{"compound": "CuAuSe4", "space_group": "P21/m", "system": "holes", "method": "HSE06 + spin-orbit coupling", "maximum PF/τ at 600 K with a Seebeck coefficient of at least 100 μV/K in magnitude [×10¹⁰ W/(m K² s)]": 15}
{"compound": "RhSbSe", "space_group": "P213", "system": "holes", "method": "HSE06 + spin-orbit coupling", "peak relaxation-time-normalized power factor at 300 K [×10¹⁰ W/(m K² s)]": 25, "peak relaxation-time-normalized power factor at 600 K [×10¹⁰ W/(m K² s)]": 64, "peak relaxation-time-normalized power factor at 900 K [×10¹⁰ W/(m K² s)]": 92}
{"compound": "rhombohedral MgTiN₂", "space_group": "R-3m, No. 166", "system": "n-type conduction", "method": "r2SCAN + spin-orbit coupling", "remark": "The undoped crystal's own electrons and holes change the coefficient by 10 μV/K or more up to 10¹⁸ per cm³ at 600 K and up to 10¹⁹ at 900 K, and the second set's often at heavier doping and lower temperature too. Those values hang on the gap, and on giving electrons and holes the same relaxation time. r2SCAN usually makes a gap too narrow. HSE06 gives these bands a gap of 1.27 eV", "peak relaxation-time-normalized power factor at 300 K [×10¹⁰ W/(m K² s)]": 13, "peak relaxation-time-normalized power factor at 600 K [×10¹⁰ W/(m K² s)]": 34, "peak relaxation-time-normalized power factor at 900 K [×10¹⁰ W/(m K² s)]": 61}
{"compound": "Ca2GaTaO6", "space_group": "P21/c", "system": "electrons", "method": "r2SCAN + spin-orbit coupling", "peak relaxation-time-normalized power factor at 300 K [×10¹⁰ W/(m K² s)]": 11, "peak relaxation-time-normalized power factor at 600 K [×10¹⁰ W/(m K² s)]": 19, "peak relaxation-time-normalized power factor at 900 K [×10¹⁰ W/(m K² s)]": 19}
{"compound": "half-Heusler HfIrSb", "space_group": "F-43m", "system": "electrons", "method": "HSE06 + spin-orbit coupling", "maximum PF/τ at 300 K with a Seebeck coefficient of at least 100 μV/K in magnitude [×10¹⁰ W/(m K² s)]": 1.9}
{"compound": "LiSrBi", "space_group": "Pnma", "system": "holes", "method": "HSE06 + spin-orbit coupling", "maximum PF/τ at 300 K with a Seebeck coefficient of at least 100 μV/K in magnitude [×10¹⁰ W/(m K² s)]": 2.6}
{"compound": "BaZnOS", "space_group": "Cmcm", "system": "holes", "method": "r2SCAN + spin-orbit coupling", "peak relaxation-time-normalized power factor at 300 K [×10¹⁰ W/(m K² s)]": 4.9, "peak relaxation-time-normalized power factor at 600 K [×10¹⁰ W/(m K² s)]": 13, "peak relaxation-time-normalized power factor at 900 K [×10¹⁰ W/(m K² s)]": 26}
{"compound": "rhombohedral Ag₃BiS₃", "space_group": "R3c, No. 161", "system": "n-type conduction", "method": "r2SCAN + spin-orbit coupling", "remark": "The undoped crystal's own electrons and holes change the coefficient by 10 μV/K or more up to 10¹⁹ per cm³ at 900 K, and the second set's often at heavier doping and lower temperature too. Those values hang on the gap, and on giving electrons and holes the same relaxation time. r2SCAN usually makes a gap too narrow. HSE06 gives these bands a gap of 1.28 eV", "peak relaxation-time-normalized power factor at 300 K [×10¹⁰ W/(m K² s)]": 8.8, "peak relaxation-time-normalized power factor at 600 K [×10¹⁰ W/(m K² s)]": 18, "peak relaxation-time-normalized power factor at 900 K [×10¹⁰ W/(m K² s)]": 24}
{"compound": "LiMg2Tl", "space_group": "Fm-3m", "system": "electrons", "method": "HSE06 + spin-orbit coupling", "peak relaxation-time-normalized power factor at 300 K [×10¹⁰ W/(m K² s)]": 2.9, "peak relaxation-time-normalized power factor at 600 K [×10¹⁰ W/(m K² s)]": 10, "peak relaxation-time-normalized power factor at 900 K [×10¹⁰ W/(m K² s)]": 20}
{"compound": "tetragonal AgZn₂AlS₄", "space_group": "I-42m, No. 121", "system": "valence-band holes", "method": "HSE06 + spin-orbit coupling", "peak relaxation-time-normalized power factor at 300 K [×10¹⁰ W/(m K² s)]": 27, "peak relaxation-time-normalized power factor at 600 K [×10¹⁰ W/(m K² s)]": 46, "peak relaxation-time-normalized power factor at 900 K [×10¹⁰ W/(m K² s)]": 55}
{"compound": "monoclinic potassium hexafluorohafnate (K₂HfF₆)", "space_group": "C2/c, No. 15", "system": "valence-band holes", "method": "HSE06 + spin-orbit coupling", "remark": "The holes are so heavy that they may hop rather than move in bands, which the calculation assumes", "peak relaxation-time-normalized power factor at 300 K [×10¹⁰ W/(m K² s)]": 8.0, "peak relaxation-time-normalized power factor at 600 K [×10¹⁰ W/(m K² s)]": 5.9, "peak relaxation-time-normalized power factor at 900 K [×10¹⁰ W/(m K² s)]": 4.6}
{"compound": "tetragonal Sr₄SnTe₅", "space_group": "I4/mmm, No. 139", "system": "valence-band holes", "method": "HSE06 + spin-orbit coupling", "maximum PF/τ at 300 K with a Seebeck coefficient of at least 100 μV/K in magnitude [×10¹⁰ W/(m K² s)]": 6.9, "maximum PF/τ at 600 K with a Seebeck coefficient of at least 100 μV/K in magnitude [×10¹⁰ W/(m K² s)]": 13}
{"compound": "orthorhombic Cu₂ZnSnSe₂S₂", "space_group": "Fmm2, No. 42", "system": "valence-band holes", "method": "r2SCAN + spin-orbit coupling", "remark": "The undoped crystal's own electrons and holes change the coefficient by 10 μV/K or more up to 10¹⁸ per cm³ at 300 K, up to 10¹⁹ at 600 K and up to 10²⁰ at 900 K, and the second set's often at heavier doping and lower temperature too. Those values, of which some even have their sign reversed, hang on the gap, and on giving electrons and holes the same relaxation time. r2SCAN usually makes a gap too narrow. HSE06 gives these bands a gap of 0.82 eV", "peak relaxation-time-normalized power factor at 300 K [×10¹⁰ W/(m K² s)]": 13, "peak relaxation-time-normalized power factor at 600 K [×10¹⁰ W/(m K² s)]": 44, "peak relaxation-time-normalized power factor at 900 K [×10¹⁰ W/(m K² s)]": 73}
{"compound": "Pt4SeS3", "space_group": "P-4m2", "system": "electrons", "method": "HSE06 + spin-orbit coupling", "peak relaxation-time-normalized power factor at 300 K [×10¹⁰ W/(m K² s)]": 15, "peak relaxation-time-normalized power factor at 600 K [×10¹⁰ W/(m K² s)]": 40, "peak relaxation-time-normalized power factor at 900 K [×10¹⁰ W/(m K² s)]": 67}
{"compound": "Ag3VO4", "space_group": "C2/c", "system": "holes", "method": "HSE06 + spin-orbit coupling", "peak relaxation-time-normalized power factor at 300 K [×10¹⁰ W/(m K² s)]": 12, "peak relaxation-time-normalized power factor at 600 K [×10¹⁰ W/(m K² s)]": 25, "peak relaxation-time-normalized power factor at 900 K [×10¹⁰ W/(m K² s)]": 31}
{"compound": "wurtz-stannite Ag₂CdSiS₄", "system": "n-type conduction", "method": "r2SCAN + spin-orbit coupling", "peak relaxation-time-normalized power factor at 300 K [×10¹⁰ W/(m K² s)]": 1.9, "peak relaxation-time-normalized power factor at 600 K [×10¹⁰ W/(m K² s)]": 5.2, "peak relaxation-time-normalized power factor at 900 K [×10¹⁰ W/(m K² s)]": 9.2}